hexagonal TaMnB$_4$ [P6/mmm]; r2SCAN meta-GGA; real part of the dielectric function at 633 nm: 0.86; optical dielectric constant (imaginary part, 633 nm): 17
hilgardite-1A (Ca2B5O9Cl·H2O) [P1]; r2SCAN meta-GGA; hole effective mass along [01$\bar{1}$]: 2.1 m₀; hole effective mass m$_h$* at 2° to the [011] axis: 7.1 m₀
tetragonal Zr$_4$NbFe$_5$ [P4/mmm]; r2SCAN meta-GGA; average Bader volume per Zr atom: 14.3 Å^3; average Bader volume per Nb atom: 15.1 Å^3; average Bader volume per Fe atom: 17.1 Å^3
orthorhombic Y$_3$Co$_3$Al [Cmcm]; r2SCAN meta-GGA; average Bader volume per Y atom: 17.1 Å^3; average Bader volume per Co atom: 23.1 Å^3; average Bader volume per Al atom: 15.9 Å^3
orthorhombic C$_6$H$_7$BrN$_2$O$_2$ [Fdd2]; r2SCAN+rVV10; energy above the hull (EAH): 369 meV atom⁻¹; E$_{coh}$: 4.59 eV/atom; ρ: 1.93 g cm⁻³
monoclinic Pb$_2$VO(PO$_4$)$_2$ [P2$_1$/c]; r2SCAN+U; hole mass along the b-axis: 8.3 m₀; effective mass of holes in the c direction: 29 m₀
C7H6O2 [P21/c]; r2SCAN+rVV10 shifted to the HSE06 gap; direct absorption edge (α = 1 μm⁻¹): 3.92 eV; calculated absorption onset relative to the band gap: 0.03 eV; direct absorption edge (α = 10 μm⁻¹): 3.93 eV; α$_{dir}$(589 nm): 0.00 per μm; ideal solar cell efficiency for a 0.5 μm thick absorber with direct absorption only: 0.1 %
tetragonal Ba$_5$Au$_2$Sn [I4/mcm]; r2SCAN meta-GGA; ω$_p$: 1.57 eV; r.m.s. Fermi speed: 2.19 ×10⁵ m/s; electrical resistivity times electron MFP: 48.3 ×10⁻¹⁶ Ω m²; plasma frequency along the direction where it is lowest: 1.18 eV; maximum plasma frequency: 1.73 eV; product of bulk resistivity and mean free path (ρ$_{0λ}$) along the optimal axis: 41.5 ×10⁻¹⁶ Ω m²
RbBiNb2O7 [Pmc21]; HSE06 hybrid DFT; calculated smallest direct gap: 4.17 eV; calculated SOC-corrected band gap: 3.88 eV; calculated direct gap E$_g$,dir with spin-orbit coupling included: 4.16 eV
tetragonal HoCr$_4$Al$_8$ [I4/mmm]; r2SCAN meta-GGA; Ho 5d partial density of states at the Fermi level per eV per Ho atom: 0.42; Cr 3d partial density of states at the Fermi level per eV per Cr atom: 0.41; Al 3p partial density of states at the Fermi level per eV per Al atom: 0.14
Rb3GaP2 [Ibam]; r2SCAN+rVV10; m$_h$* (∥ a): 0.85 m₀; effective mass of holes in the c direction: 0.99 m₀; hole mass along the b-axis: 5.8 m₀
tetragonal La$_2$RhPd$_3$Ge$_4$ [P$\bar{4}$m2]; r2SCAN meta-GGA; ω$_p$: 3.98 eV; r.m.s. Fermi speed: 4.59 ×10⁵ m/s; electrical resistivity times electron MFP: 14.9 ×10⁻¹⁶ Ω m²; plasma frequency along the direction where it is lowest: 2.05 eV; maximum plasma frequency: 4.66 eV; product of bulk resistivity and mean free path (ρ$_{0λ}$) along the optimal axis: 11.0 ×10⁻¹⁶ Ω m²